TASK on r2SCAN+rVV10 geometries gives a ferroelectric Pca2_1 Hf0.5Zr0.5O2(001) film sandwiched between O-terminated RuO2(100) electrodes under short-circuit conditions (8 cation planes thick, ordered alloy, rutile RuO2 strained to fit the film, abrupt single-domain model, polarization counted from cubic fluorite, with 1/2 O added and 1/2 H added for each outermost cation at its top interface, at the bottom electrode) (remark: the same calculation in r2SCAN+rVV10 missed its lab check; sensitive to spin; includes any change in the interface's bonding) a Φ_n(P away from electrode) − Φ_n(P toward electrode) of 1.69 eV.

RPBE on r2SCAN+rVV10 geometries gives an orthorhombic (Pca2_1) Hf0.5Zr0.5O2(001) ferroelectric capacitor with Mo(110) electrodes at zero bias (8 cation planes thick, ordered alloy, bcc Mo strained to fit the film, abrupt single-domain model, polarization counted from cubic fluorite, with 1/2 N added for each outermost cation at its top interface, at the bottom electrode) (remark: the same calculation in r2SCAN+rVV10 missed its lab check; includes any change in the interface's bonding) a Φ_n(P away from electrode) − Φ_n(P toward electrode) of -0.04 eV.

r2SCAN+rVV10 gives an orthorhombic (Pca2_1) HfO2(001) ferroelectric capacitor with W(110) electrodes at zero bias (8 cation planes thick, bcc W strained to fit the film, abrupt single-domain model, polarization counted from cubic fluorite, with 1/2 O added for each outermost cation at its top interface, at the bottom electrode) (remark: this method missed its lab check; includes any change in the interface's bonding) a Φ_n(P away from electrode) − Φ_n(P toward electrode) of -0.50 eV and an effective interfacial screening length of -0.038 Å.